Computed values

Si2N2O (disilicon dinitride oxide), knocked-on oxygen atom, sinoite-type, c < b < a setting, 2-coordinated by Si, 200-atom cell, T = 0 K, PKA direction ~3° from [010], 74° from the closest bond direction, passing 1.6 Å from the Si atom 0.4 Å ahead; r2SCAN molecular dynamics; peak kinetic energy of the most energetic secondary recoil for a primary recoil of 11.9 eV 0.9 eV; peak kinetic energy of the most energetic secondary recoil for a primary recoil of 14.3 eV 0.9 eV; peak kinetic energy of the most energetic secondary recoil for a primary recoil of 17.2 eV 0.8 eV; peak kinetic energy of the most energetic secondary recoil for a primary recoil of 18.8 eV 1.5 eV; peak kinetic energy of the most energetic secondary recoil for a primary recoil of 20.6 eV 3.8 eV
BN (boron nitride), knocked-on boron atom, hexagonal BN structure, bonded to 3 N, 192-atom cell at 0 K, at r2SCAN+rVV10's lattice, kicked about 3° off [0001], 88° from pointing at a bonded neighbour, on a line that passes 0.2 Å from the N atom 3.2 Å ahead; r2SCAN molecular dynamics; peak kinetic energy of the most energetic secondary recoil for a primary recoil of 35.7 eV 14.4 eV; peak kinetic energy of the most energetic secondary recoil for a primary recoil of 39.1 eV 17.5 eV; peak kinetic energy of the most energetic secondary recoil for a primary recoil of 42.8 eV 20.9 eV
AlSb (aluminium antimonide) [F-43m], knocked-on aluminum atom, 4 Sb nearest neighbours, 144-atom supercell at 0 K, initial velocity ~3° from [-1-1-1] and 68° from the vector to one of those neighbours, aimed to miss the Sb atom 4.6 Å ahead by 2.3 Å; r2SCAN molecular dynamics; peak kinetic energy of the most energetic secondary recoil for a primary recoil of 6.31 eV 0.5 eV; peak kinetic energy of the most energetic secondary recoil for a primary recoil of 6.91 eV 0.2 eV; peak kinetic energy of the most energetic secondary recoil for a primary recoil of 7.57 eV 0.8 eV; peak kinetic energy of the most energetic secondary recoil for a primary recoil of 8.29 eV 0.6 eV; peak kinetic energy of the most energetic secondary recoil for a primary recoil of 9.95 eV 1.1 eV; peak kinetic energy of the most energetic secondary recoil for a primary recoil of 11.9 eV 2.1 eV
GaP (gallium(III) phosphide) [F-43m], knocked-on gallium atom, primary knock-on atom with 4 bonds to phosphorus, 0 K simulation cell of 144 atoms, launched roughly 3° off [110] and 38° from head-on toward a bonded neighbor, launch line passing 0.2 Å from the gallium atom 3.9 Å ahead; r2SCAN molecular dynamics; peak kinetic energy of the most energetic secondary recoil for a primary recoil of 6.91 eV 1.4 eV; peak kinetic energy of the most energetic secondary recoil for a primary recoil of 8.29 eV 1.6 eV; peak kinetic energy of the most energetic secondary recoil for a primary recoil of 9.95 eV 2.1 eV; peak kinetic energy of the most energetic secondary recoil for a primary recoil of 11.9 eV 2.2 eV; peak kinetic energy of the most energetic secondary recoil for a primary recoil of 13.1 eV 2.5 eV; peak kinetic energy of the most energetic secondary recoil for a primary recoil of 14.3 eV 2.6 eV
AlF3 (aluminum trifluoride), knocked-on aluminum atom, α-AlF3 structure, struck atom bonded to 6 F, 176-atom cell, T = 0 K, recoil about 3° off [11-20] and 38° off the nearest bond vector, passing 0.2 Å from the Al atom 4.8 Å ahead; r2SCAN molecular dynamics; peak kinetic energy of the most energetic secondary recoil for a primary recoil of 35.7 eV 8.9 eV; peak kinetic energy of the most energetic secondary recoil for a primary recoil of 42.8 eV 13.1 eV; peak kinetic energy of the most energetic secondary recoil for a primary recoil of 51.4 eV 18.0 eV; peak kinetic energy of the most energetic secondary recoil for a primary recoil of 56.3 eV 20.6 eV; peak kinetic energy of the most energetic secondary recoil for a primary recoil of 61.6 eV 23.1 eV
MoS2, recoiling S atom, 2H polytype, bonded to 3 Mo, 150-atom cell at 0 K, at r2SCAN+rVV10's lattice, kicked about 3° off [10-10], 65° from pointing at a bonded neighbour, on a line that passes 1.4 Å from the Mo atom 3.7 Å ahead; r2SCAN molecular dynamics; peak kinetic energy of the most energetic secondary recoil for a primary recoil of 6.91 eV 1.2 eV; peak kinetic energy of the most energetic secondary recoil for a primary recoil of 9.95 eV 1.1 eV; peak kinetic energy of the most energetic secondary recoil for a primary recoil of 11.9 eV 2.1 eV; peak kinetic energy of the most energetic secondary recoil for a primary recoil of 14.3 eV 1.4 eV; peak kinetic energy of the most energetic secondary recoil for a primary recoil of 15.7 eV 1.6 eV; peak kinetic energy of the most energetic secondary recoil for a primary recoil of 17.2 eV 2.1 eV
InGaAs2, recoiling Ga atom, CuAu-ordered zinc blende structure, bonded to 4 As, 144-atom cell at 0 K, kicked along [0.79 -1 -0.08], 30° from pointing at a bonded neighbour, on a line that passes 0.6 Å from the Ga atom 4.1 Å ahead; r2SCAN molecular dynamics; peak kinetic energy of the most energetic secondary recoil for a primary recoil of 6.91 eV 2.4 eV; peak kinetic energy of the most energetic secondary recoil for a primary recoil of 8.29 eV 2.8 eV; peak kinetic energy of the most energetic secondary recoil for a primary recoil of 9.95 eV 3.4 eV; peak kinetic energy of the most energetic secondary recoil for a primary recoil of 11.9 eV 3.9 eV; peak kinetic energy of the most energetic secondary recoil for a primary recoil of 13.1 eV 4.3 eV; peak kinetic energy of the most energetic secondary recoil for a primary recoil of 14.3 eV 4.6 eV